DFT results

amorphous In-Ga-Zn oxide (In:Ga:Zn = 4:1:1), In atom (neighbours O at 2.08, 2.12, 2.22, 2.27 and 2.32 Å; nearest metal In at 2.83 Å; 1.8 Å from the defect) with the most spin in its sphere at an O vacancy (charge +1; the missing O was bonded to 3 In; nearest metals In at 1.8 Å, In at 2.3 Å, In at 2.7 Å, In at 3.8 Å and In at 3.9 Å) | HSE06 on r2SCAN geometries (remark: a learned potential made the glass; it may ionize in a larger cell; this form is never the stable one in HSE06) | Ns↑ − Ns↓ in the atom's PAW sphere: 0.065 electrons | p-orbital spin population in the atom's PAW sphere: 0.040 electrons | on-site d spin population (PAW sphere): 0.007 electrons
amorphous In-Ga-Zn oxide (In:Ga:Zn = 1:2:1), In atom (neighbours O at 2.13, 2.18, 2.20, 2.22 and 2.46 Å; nearest metal Zn at 3.15 Å; 1.93 Å from the defect) with the most spin in its sphere at an O vacancy (charge +1; the missing O was bonded to 1 In, 1 Ga and 1 Zn; nearest metals In at 1.9 Å, Zn at 2.0 Å, Ga at 2.7 Å, Zn at 3.4 Å and Ga at 3.5 Å) | HSE06 on r2SCAN geometries (remark: a learned potential made the glass; it may ionize in a larger cell; this form is never the stable one in HSE06) | Ns↑ − Ns↓ in the atom's PAW sphere: 0.144 electrons | p-orbital spin population in the atom's PAW sphere: 0.067 electrons | on-site d spin population (PAW sphere): 0.006 electrons
InGaZnO₄ quenched into the amorphous state at 270 K ps⁻¹, O atom (neighbours Ga at 1.86 Å (which has 4 O), In at 2.13 Å (4 O), In at 2.14 Å (5 O); 2.62 Å from the defect) at an O vacancy (charge +1; the missing O was bonded to 2 In, 1 Ga and 1 Zn; nearest metals Ga at 1.9 Å, Zn at 2.0 Å, In at 2.2 Å, In at 2.3 Å and In at 3.7 Å) | DFT (r2SCAN) (remark: a learned potential made the glass; it may ionize in a larger cell; this form is never the stable one in HSE06) | Ns↑ − Ns↓ in the atom's PAW sphere: 0.013 electrons | p-orbital spin population in the atom's PAW sphere: 0.022 electrons
amorphous 1:3:2 indium-gallium-zinc oxide, O atom (neighbours Ga at 1.85 Å (which has 4 O), Ga at 1.86 Å (3 O), In at 2.15 Å (5 O); 3.1 Å from the defect) at an O vacancy holding one H (charge 0; as H on metal; the missing O was bonded to 3 Ga; nearest metals Ga at 1.7 Å, Ga at 2.0 Å, Ga at 2.1 Å, Ga at 3.4 Å and Ga at 3.6 Å) | HSE06 on r2SCAN geometries (remark: a learned potential made the glass; this form is never the stable one in HSE06) | Ns↑ − Ns↓ in the atom's PAW sphere: 0.008 electrons | p-orbital spin population in the atom's PAW sphere: 0.106 electrons
amorphous Ga2O3, Ga atom (neighbours O at 1.88, 1.88, 1.91, 2.02 and 2.12 Å; nearest metal Ga at 2.98 Å; 2.51 Å from the defect) at interstitial H (charge 0; as H on metal; nearest metals Ga at 1.8 Å, Ga at 2.5 Å, Ga at 2.5 Å, Ga at 2.8 Å and Ga at 3.0 Å) | LAK on r2SCAN geometries (remark: a learned potential made the glass; this form is never the stable one in HSE06) | Ns↑ − Ns↓ in the atom's PAW sphere: -0.002 electrons | p-orbital spin population in the atom's PAW sphere: -0.003 electrons | on-site d spin population (PAW sphere): 0.000 electrons
amorphous indium zinc oxide with an atomic In:Zn ratio of 1:5, H atom (neighbours Zn at 1.67 Å (which has 4 O), Zn at 1.73 Å (4 O); nearest O at 2.18 and 2.38 Å) with the most spin in its sphere at interstitial H (charge 0; as H on metal; nearest metals Zn at 1.7 Å, Zn at 1.7 Å, Zn at 2.6 Å, Zn at 2.8 Å and Zn at 2.9 Å) | LAK on r2SCAN geometries (remark: a learned potential made the glass; this form is never the stable one in HSE06) | Ns↑ − Ns↓ in the atom's PAW sphere: 0.171 electrons
amorphous In-Ga-Zn oxide (In:Ga:Zn = 1:1:2), In atom (neighbours O at 2.06, 2.08, 2.19 and 2.43 Å; nearest metal Zn at 3.11 Å; 2.04 Å from the defect) with the most spin in its sphere at an O vacancy (charge +1; the missing O was bonded to 1 In and 2 Zn; nearest metals Zn at 1.9 Å, In at 2.0 Å, Zn at 2.4 Å, Zn at 2.8 Å and In at 3.4 Å) | DFT (r2SCAN) (remark: a learned potential made the glass; this form is never the stable one in HSE06) | Ns↑ − Ns↓ in the atom's PAW sphere: 0.085 electrons | p-orbital spin population in the atom's PAW sphere: 0.065 electrons | on-site d spin population (PAW sphere): 0.005 electrons
amorphous In-Ga-Zn oxide (In:Ga:Zn = 3:1:2), In atom (neighbours O at 2.05, 2.09, 2.12, 2.32, 2.38 and 2.48 Å; nearest metal Zn at 3.13 Å; 4.02 Å from the defect) at an O vacancy (charge +1; the missing O was bonded to 1 In, 1 Ga and 2 Zn; nearest metals Ga at 1.8 Å, In at 2.0 Å, Zn at 2.6 Å, Zn at 2.8 Å and Zn at 2.9 Å) | HSE06 on r2SCAN geometries (remark: a learned potential made the glass; the structure isn't a minimum in HSE06; this form is never the stable one in HSE06) | Ns↑ − Ns↓ in the atom's PAW sphere: 0.003 electrons | p-orbital spin population in the atom's PAW sphere: 0.003 electrons | on-site d spin population (PAW sphere): 0.002 electrons
amorphous 2:1:2 indium-gallium-zinc oxide, In atom (neighbours O at 2.04, 2.04, 2.13, 2.15 and 2.59 Å; nearest metal In at 3.12 Å; 3.61 Å from the defect) at an O vacancy holding one H (charge 0; as H on metal; the missing O was bonded to 2 In and 1 Zn; nearest metals Zn at 1.8 Å, In at 2.1 Å, In at 2.4 Å, Zn at 2.9 Å and Ga at 3.6 Å) | DFT (r2SCAN) (remark: a learned potential made the glass; this form is never the stable one in HSE06) | Ns↑ − Ns↓ in the atom's PAW sphere: -0.001 electrons | p-orbital spin population in the atom's PAW sphere: 0.000 electrons | on-site d spin population (PAW sphere): 0.000 electrons
amorphous indium gallium oxide with an atomic In:Ga ratio of 2:1, In atom (neighbours O at 2.12, 2.16, 2.20, 2.23 and 2.25 Å; nearest metal Ga at 3.04 Å; 2.1 Å from the defect) with the most spin in its sphere at an O vacancy (charge +1; the missing O was bonded to 1 In and 2 Ga; nearest metals Ga at 2.0 Å, In at 2.1 Å, Ga at 2.6 Å, Ga at 2.9 Å and In at 3.6 Å) | HSE06 on r2SCAN geometries (remark: a learned potential made the glass; the structure isn't a minimum in HSE06; it may ionize in a larger cell; this form is never the stable one in HSE06) | Ns↑ − Ns↓ in the atom's PAW sphere: 0.090 electrons | p-orbital spin population in the atom's PAW sphere: 0.044 electrons | on-site d spin population (PAW sphere): 0.010 electrons
amorphous In-Ga-Zn oxide (In:Ga:Zn = 5:1:6), O atom (neighbours Zn at 1.91 Å (which has 4 O), Zn at 1.92 Å (3 O), In at 2.07 Å (5 O); 2.58 Å from the defect) at interstitial H (charge 0; as H on metal; nearest metals Zn at 1.7 Å, Zn at 1.8 Å, Ga at 2.9 Å, In at 3.0 Å and Zn at 3.1 Å) | LAK on r2SCAN geometries (remark: a learned potential made the glass; the structure isn't a minimum in HSE06; this form is never the stable one in HSE06) | Ns↑ − Ns↓ in the atom's PAW sphere: 0.002 electrons | p-orbital spin population in the atom's PAW sphere: 0.091 electrons
amorphous 10:1:1 indium-gallium-zinc oxide, O atom (neighbours In at 2.22 Å (which has 4 O), In at 2.23 Å (5 O), In at 2.28 Å (5 O), In at 2.48 Å (6 O); 2.76 Å from the defect) at an O vacancy holding one H (charge 0; as H on metal; the missing O was bonded to 4 In; nearest metals In at 1.9 Å, In at 2.3 Å, Zn at 2.6 Å, In at 2.8 Å and In at 2.9 Å) | LAK on r2SCAN geometries (remark: a learned potential made the glass; it may ionize in a larger cell; this form is never the stable one in HSE06) | Ns↑ − Ns↓ in the atom's PAW sphere: 0.006 electrons | p-orbital spin population in the atom's PAW sphere: 0.083 electrons
amorphous indium gallium oxide with an atomic In:Ga ratio of 1:1, O atom (neighbours Ga at 1.81 Å (which has 3 O), Ga at 1.96 Å (5 O), In at 2.19 Å (5 O); 3.11 Å from the defect) at an O vacancy (charge +1; the missing O was bonded to 1 In and 2 Ga; nearest metals Ga at 1.8 Å, Ga at 1.9 Å, In at 2.3 Å, In at 3.5 Å and Ga at 3.6 Å) | DFT (r2SCAN) (remark: a learned potential made the glass; this form is never the stable one in HSE06) | Ns↑ − Ns↓ in the atom's PAW sphere: 0.004 electrons | p-orbital spin population in the atom's PAW sphere: 0.047 electrons
amorphous In-Ga oxide (In:Ga = 1:2), Ga atom (neighbours O at 1.85, 1.87 and 1.90 Å; nearest metal Ga at 2.90 Å; 1.52 Å from the defect) with the most spin in its sphere at an O vacancy (charge +1; the missing O was bonded to 1 In and 2 Ga; nearest metals Ga at 1.5 Å, Ga at 1.9 Å, In at 2.4 Å, Ga at 3.5 Å and Ga at 3.5 Å) | DFT (r2SCAN) (remark: a learned potential made the glass; this form is never the stable one in HSE06) | Ns↑ − Ns↓ in the atom's PAW sphere: 0.071 electrons | p-orbital spin population in the atom's PAW sphere: 0.083 electrons | on-site d spin population (PAW sphere): 0.011 electrons
amorphous 1:4:1 indium-gallium-zinc oxide, Ga atom (neighbours O at 1.78, 1.81 and 1.87 Å; nearest metal Ga at 2.90 Å; 1.55 Å from the defect) at an O vacancy (charge +1; the missing O was bonded to 1 In and 2 Ga; nearest metals Ga at 1.5 Å, Ga at 1.8 Å, In at 2.2 Å, Ga at 3.4 Å and In at 3.4 Å) | DFT (r2SCAN) (remark: a learned potential made the glass; this form is never the stable one in HSE06) | Ns↑ − Ns↓ in the atom's PAW sphere: 0.042 electrons | p-orbital spin population in the atom's PAW sphere: 0.073 electrons | on-site d spin population (PAW sphere): 0.019 electrons
amorphous-phase In₂O₃, O atom (neighbours In at 2.10 Å (which has 4 O), In at 2.14 Å (6 O), In at 2.17 Å (5 O), In at 2.52 Å (6 O); 2.51 Å from the defect) at an O vacancy holding one H (charge 0; as H on metal; the missing O was bonded to 3 In; nearest metals In at 1.6 Å, In at 2.1 Å, In at 2.4 Å, In at 3.1 Å and In at 3.8 Å) | HSE06 on r2SCAN geometries (remark: a learned potential made the glass; this form is never the stable one in HSE06) | Ns↑ − Ns↓ in the atom's PAW sphere: 0.008 electrons | p-orbital spin population in the atom's PAW sphere: 0.055 electrons
amorphous indium zinc oxide with an atomic In:Zn ratio of 1:2, In atom (neighbours O at 2.07, 2.14, 2.17 and 2.33 Å; nearest metal Zn at 3.01 Å; 2.53 Å from the defect) at an O vacancy (charge +1; the missing O was bonded to 1 In and 3 Zn; nearest metals Zn at 1.9 Å, Zn at 2.5 Å, In at 2.5 Å, Zn at 2.7 Å and Zn at 3.0 Å) | LAK on r2SCAN geometries (remark: a learned potential made the glass; this form is never the stable one in HSE06) | Ns↑ − Ns↓ in the atom's PAW sphere: 0.061 electrons | p-orbital spin population in the atom's PAW sphere: 0.054 electrons | on-site d spin population (PAW sphere): 0.004 electrons
amorphous In-Ga-Zn oxide (In:Ga:Zn = 4:2:3), In atom (neighbours O at 2.02, 2.15, 2.15, 2.23 and 2.37 Å; nearest metal Zn at 2.96 Å; 2.27 Å from the defect) at an O vacancy holding one H (charge 0; as H on metal; the missing O was bonded to 1 In, 1 Ga and 2 Zn; nearest metals In at 1.7 Å, In at 2.2 Å, In at 2.3 Å, Zn at 2.9 Å and Ga at 3.4 Å) | DFT (r2SCAN) (remark: a learned potential made the glass; this form is never the stable one in HSE06) | Ns↑ − Ns↓ in the atom's PAW sphere: 0.019 electrons | p-orbital spin population in the atom's PAW sphere: 0.028 electrons | on-site d spin population (PAW sphere): 0.010 electrons
amorphous In-Ga-Zn oxide (In:Ga:Zn = 1:3:6), O atom (neighbours Zn at 1.93 Å (which has 4 O), Zn at 2.03 Å (4 O), In at 2.17 Å (5 O), In at 2.29 Å (4 O); 2.9 Å from the defect) at an O vacancy (charge +1; the missing O was bonded to 1 In and 2 Zn; nearest metals In at 2.0 Å, Zn at 2.5 Å, Zn at 2.9 Å, Zn at 2.9 Å and Zn at 3.0 Å) | DFT (r2SCAN) (remark: a learned potential made the glass; it may ionize in a larger cell; this form is never the stable one in HSE06) | Ns↑ − Ns↓ in the atom's PAW sphere: 0.009 electrons | p-orbital spin population in the atom's PAW sphere: 0.033 electrons
amorphous 3:1:1 indium-gallium-zinc oxide, Zn atom (neighbours O at 1.93, 1.97, 2.03 and 2.08 Å; H at 1.72 Å; nearest metal In at 3.02 Å; 1.72 Å from the defect) at interstitial H (charge 0; as H on metal; nearest metals Zn at 1.7 Å, In at 1.9 Å, In at 3.4 Å, In at 3.5 Å and Zn at 3.6 Å) | HSE06 on r2SCAN geometries (remark: a learned potential made the glass; the structure isn't a minimum in HSE06; this form is never the stable one in HSE06) | Ns↑ − Ns↓ in the atom's PAW sphere: -0.018 electrons | p-orbital spin population in the atom's PAW sphere: -0.011 electrons | on-site d spin population (PAW sphere): 0.095 electrons
amorphous In-Ga-Zn oxide (In:Ga:Zn = 5:1:3), O atom (neighbours Zn at 1.96 Å (which has 4 O), In at 2.09 Å (6 O), In at 2.17 Å (3 O), In at 2.55 Å (6 O); 4.23 Å from the defect) at an O vacancy holding one H (charge 0; as H on metal; the missing O was bonded to 2 In, 1 Ga and 1 Zn; nearest metals Ga at 2.0 Å, In at 2.1 Å, In at 2.2 Å, Zn at 2.4 Å and In at 3.4 Å) | HSE06 on r2SCAN geometries (remark: a learned potential made the glass; this form is never the stable one in HSE06) | Ns↑ − Ns↓ in the atom's PAW sphere: 0.004 electrons | p-orbital spin population in the atom's PAW sphere: 0.053 electrons
amorphous gallium zinc oxide with an atomic Ga:Zn ratio of 5:1, Ga atom (neighbours O at 1.84, 1.85, 1.85 and 1.96 Å; nearest metal Ga at 3.04 Å; 4.51 Å from the defect) at an O vacancy (charge +1; the missing O was bonded to 3 Ga; nearest metals Ga at 1.6 Å, Ga at 2.0 Å, Ga at 2.1 Å, Zn at 3.1 Å and Ga at 3.1 Å) | HSE06 on r2SCAN geometries (remark: a learned potential made the glass; this form is never the stable one in HSE06) | Ns↑ − Ns↓ in the atom's PAW sphere: 0.005 electrons | p-orbital spin population in the atom's PAW sphere: 0.004 electrons | on-site d spin population (PAW sphere): 0.001 electrons
amorphous 2:3:1 indium-gallium-zinc oxide, In atom (neighbours O at 2.11, 2.11, 2.13, 2.21, 2.24 and 2.39 Å; nearest metal Ga at 2.87 Å; 4.83 Å from the defect) at an O vacancy (charge +1; the missing O was bonded to 2 In and 2 Ga; nearest metals In at 2.0 Å, In at 2.4 Å, Ga at 2.4 Å, Ga at 2.7 Å and Zn at 3.1 Å) | DFT (r2SCAN) (remark: a learned potential made the glass; it may ionize in a larger cell; this form is never the stable one in HSE06) | Ns↑ − Ns↓ in the atom's PAW sphere: 0.004 electrons | p-orbital spin population in the atom's PAW sphere: 0.000 electrons | on-site d spin population (PAW sphere): 0.000 electrons
amorphous 3:2:1 indium-gallium-zinc oxide, In atom (neighbours O at 2.03, 2.06, 2.14 and 2.17 Å; nearest metal In at 3.16 Å; 2.7 Å from the defect) at an O vacancy (charge +1; the missing O was bonded to 2 In, 1 Ga and 1 Zn; nearest metals Ga at 2.0 Å, Zn at 2.5 Å, In at 2.7 Å, In at 3.1 Å and In at 3.6 Å) | HSE06 on r2SCAN geometries (remark: a learned potential made the glass; it may ionize in a larger cell; this form is never the stable one in HSE06) | Ns↑ − Ns↓ in the atom's PAW sphere: 0.005 electrons | p-orbital spin population in the atom's PAW sphere: 0.003 electrons | on-site d spin population (PAW sphere): 0.003 electrons
amorphous 1:1:4 indium-gallium-zinc oxide, Zn atom (neighbours O at 1.98, 2.08, 2.09 and 2.16 Å; nearest metal Zn at 2.75 Å; 1.79 Å from the defect) at an O vacancy (charge +1; the missing O was bonded to 2 Ga and 1 Zn; nearest metals Ga at 1.6 Å, Zn at 1.8 Å, Ga at 2.0 Å, Ga at 3.3 Å and Ga at 3.4 Å) | LAK on r2SCAN geometries (remark: a learned potential made the glass; it may ionize in a larger cell; this form is never the stable one in HSE06) | Ns↑ − Ns↓ in the atom's PAW sphere: 0.019 electrons | p-orbital spin population in the atom's PAW sphere: 0.017 electrons | on-site d spin population (PAW sphere): 0.016 electrons
amorphous In-Zn oxide (In:Zn = 1:3), Zn atom (neighbours O at 1.92, 1.94 and 1.98 Å; H at 1.68 Å; nearest metal Zn at 2.80 Å; 1.68 Å from the defect) at an O vacancy holding two H (charge +1; as two H on metals; the missing O was bonded to 1 In and 3 Zn; nearest metals Zn at 1.9 Å, Zn at 2.1 Å, Zn at 2.2 Å, In at 2.4 Å and Zn at 3.0 Å) | DFT (r2SCAN) (remark: a learned potential made the glass; the structure isn't a minimum in HSE06; this form is never the stable one in HSE06) | Ns↑ − Ns↓ in the atom's PAW sphere: 0.000 electrons | p-orbital spin population in the atom's PAW sphere: 0.018 electrons | on-site d spin population (PAW sphere): 0.044 electrons
amorphous gallium zinc oxide with an atomic Ga:Zn ratio of 1:1, Zn atom (neighbours O at 1.91, 1.91 and 1.93 Å; nearest metal Zn at 2.91 Å; 2.23 Å from the defect) at an O vacancy (charge +1; the missing O was bonded to 2 Ga and 1 Zn; nearest metals Ga at 1.8 Å, Zn at 2.2 Å, Ga at 2.9 Å, Zn at 2.9 Å and Ga at 3.2 Å) | DFT (r2SCAN) (remark: a learned potential made the glass; this form is never the stable one in HSE06) | Ns↑ − Ns↓ in the atom's PAW sphere: 0.007 electrons | p-orbital spin population in the atom's PAW sphere: 0.012 electrons | on-site d spin population (PAW sphere): 0.011 electrons
amorphous In-Ga-Zn oxide (In:Ga:Zn = 2:1:1), In atom (neighbours O at 2.07, 2.08, 2.12 and 2.25 Å; nearest metal Ga at 2.96 Å; 2.14 Å from the defect) with the most spin in its sphere at an O vacancy (charge +1; the missing O was bonded to 2 In and 1 Ga; nearest metals Ga at 1.8 Å, In at 2.1 Å, In at 2.4 Å, In at 2.8 Å and Ga at 3.4 Å) | LAK on r2SCAN geometries (remark: a learned potential made the glass; this form is never the stable one in HSE06) | Ns↑ − Ns↓ in the atom's PAW sphere: 0.068 electrons | p-orbital spin population in the atom's PAW sphere: 0.072 electrons | on-site d spin population (PAW sphere): 0.008 electrons
amorphous Ga-Zn oxide (Ga:Zn = 1:5), Zn atom (neighbours O at 1.90, 1.94, 2.04 and 2.16 Å; nearest metal Zn at 3.15 Å; 5.84 Å from the defect) at an O vacancy holding one H (charge 0; as H on metal; the missing O was bonded to 5 Zn; nearest metals Zn at 2.0 Å, Zn at 2.2 Å, Zn at 2.2 Å, Zn at 2.4 Å and Zn at 2.4 Å) | HSE06 on r2SCAN geometries (remark: a learned potential made the glass; it may ionize in a larger cell; this form is never the stable one in HSE06) | Ns↑ − Ns↓ in the atom's PAW sphere: 0.005 electrons | p-orbital spin population in the atom's PAW sphere: 0.002 electrons | on-site d spin population (PAW sphere): 0.001 electrons